Simulation summary

| Formula | Method | Remark | 298 K reaction enthalpy [kJ/mol] |
|---|---|---|---|
| SiH₂I₂ + HN(CH₃)₂ → SiHI₂N(CH₃)₂ + H₂ (gas-phase protonolysis) | CCSD(T)//ωB97X-D3(BJ) | - | -66.7 |
| exchange reaction HfH₃I(g) + AlH₃(g) → HfH₄(g) + AlH₂I(g) | CCSD(T)//ωB97X-D3(BJ) | not checked against measurements | 57.7 |